- AlF3 in Pm-3m: r2SCAN (on a learned potential's structures, which DFT didn't relax again where its forces were small, with any size correction from that potential's own relaxations) E_m (F vacancy, 3D) 0.579 eV
- CuCdF4 in I4/mcm: r2SCAN+U (on a learned potential's structures, which DFT didn't relax again where its forces were small, with any size correction from that potential's own relaxations) E_m (F vacancy, 3D) 0.739 eV